First-principles data

When NbMnPd2 (P4/mmm) is calculated with DFT (r2SCAN), the absolute value of the nuclear quadrupole coupling constant of manganese is 1.43 MHz, the position of the highest-frequency peak in the manganese NQR spectrum is 0.429 MHz, the EFG tensor eigenvalue Vzz for Pd is -3.71 ×10²¹ V/m², the EFG asymmetry (Pd) is 0.20, the absolute value of the nuclear quadrupole coupling constant of palladium is 59.2 MHz and the position of the highest-frequency peak in the palladium NQR spectrum is 17.6 MHz.
We ran r2SCAN+rVV10 on triclinic C13H11Cl2NO2S (P-1) and found that its absolute value of the nuclear quadrupole coupling constant of sulfur is 7.08 MHz and its position of the highest-frequency peak in the sulfur NQR spectrum is 3.56 MHz.
We ran DFT (r2SCAN) on triclinic TiMgBi2O6 (P1) and found that its absolute value of the nuclear quadrupole coupling constant of titanium is 18.7 MHz and its position of the highest-frequency peak in the titanium NQR spectrum is 3.97 MHz.
When hexagonal Al3PdCa3Si2 (P-62m) is calculated with DFT (r2SCAN), the absolute value of the nuclear quadrupole coupling constant of palladium is 9.03 MHz, the position of the highest-frequency peak in the palladium NQR spectrum is 2.71 MHz, the EFG tensor eigenvalue Vzz for Al is -1.68 ×10²¹ V/m², the EFG asymmetry (Al) is 0.32, the absolute value of the nuclear quadrupole coupling constant of aluminum is 5.96 MHz and the position of the highest-frequency peak in the aluminum NQR spectrum is 1.75 MHz.
We ran DFT (r2SCAN) on beta-Al2TiO5 (Cmcm) and found that its absolute value of the nuclear quadrupole coupling constant of titanium is 11.2 MHz and its position of the highest-frequency peak in the titanium NQR spectrum is 2.34 MHz.
When MoRh6Pd (P4/mmm) is calculated with DFT (r2SCAN), the absolute value of the nuclear quadrupole coupling constant of palladium is 14.1 MHz and the position of the highest-frequency peak in the palladium NQR spectrum is 4.24 MHz.
We ran r2SCAN+U+rVV10 on monoclinic Ga2MnBr8 (C2/m) and found that its absolute value of the nuclear quadrupole coupling constant of gallium is 16.3 MHz and its position of the highest-frequency peak in the gallium NQR spectrum is 8.65 MHz.
We ran r2SCAN+rVV10 on tetragonal PrOI (P4/nmm) and found that its absolute value of the nuclear quadrupole coupling constant of iodine is 92.7 MHz and its position of the highest-frequency peak in the iodine NQR spectrum is 27.8 MHz.
We ran DFT (r2SCAN) on CaRh12B6 (R-3m) and found that its absolute value of the nuclear quadrupole coupling constant of boron is 0.601 MHz and its position of the highest-frequency peak in the boron NQR spectrum is 0.328 MHz.
When tetragonal Ru2UGd (P4/mmm) is calculated with DFT (r2SCAN), the absolute value of the nuclear quadrupole coupling constant of ruthenium is 10.0 MHz and the position of the highest-frequency peak in the ruthenium NQR spectrum is 3.00 MHz.
We ran r2SCAN+rVV10 on monoclinic C12H16K2N12O16Zn (C2/m) and found that its absolute value of the nuclear quadrupole coupling constant of zinc is 6.26 MHz and its position of the highest-frequency peak in the zinc NQR spectrum is 1.88 MHz.
We ran DFT (r2SCAN) on tetragonal RuNiGe4 (I4/mcm) and found that its absolute value of the nuclear quadrupole coupling constant of ruthenium is 11.1 MHz, its position of the highest-frequency peak in the ruthenium NQR spectrum is 3.32 MHz, its EFG tensor eigenvalue Vzz for Ge is 5.69 ×10²¹ V/m², its EFG asymmetry (Ge) is 0.59, its absolute value of the nuclear quadrupole coupling constant of germanium is 27.0 MHz and its position of the highest-frequency peak in the germanium NQR spectrum is 4.36 MHz.
We ran r2SCAN+rVV10 on triclinic C18H15F4IrNO (P-1) and found that its absolute value of the nuclear quadrupole coupling constant of oxygen is 1.16 MHz and its position of the highest-frequency peak in the oxygen NQR spectrum is 0.344 MHz.
When tetragonal In2Pt2Ba (I4/mmm) is calculated with DFT (r2SCAN), the absolute value of the nuclear quadrupole coupling constant of indium is 59.7 MHz and the position of the highest-frequency peak in the indium NQR spectrum is 9.95 MHz.
When hexagonal Al3Pd2NiHf3 (P-62m) is calculated with DFT (r2SCAN), the absolute value of the nuclear quadrupole coupling constant of nickel is 8.99 MHz, the position of the highest-frequency peak in the nickel NQR spectrum is 4.49 MHz, the EFG tensor eigenvalue Vzz for Pd is 11.8 ×10²¹ V/m², the EFG asymmetry (Pd) is 0.00, the absolute value of the nuclear quadrupole coupling constant of palladium is 189 MHz and the position of the highest-frequency peak in the palladium NQR spectrum is 56.7 MHz.
We ran r2SCAN+rVV10 on Tl2AgAlCl6 (P-3m1) and found that its absolute value of the nuclear quadrupole coupling constant of aluminum is 0.354 MHz, its position of the highest-frequency peak in the aluminum NQR spectrum is 0.106 MHz, its EFG tensor eigenvalue Vzz for Cl is 6.86 ×10²¹ V/m², its EFG asymmetry (Cl) is 0.82, its absolute value of the nuclear quadrupole coupling constant of chlorine is 13.5 MHz and its position of the highest-frequency peak in the chlorine NQR spectrum is 7.49 MHz.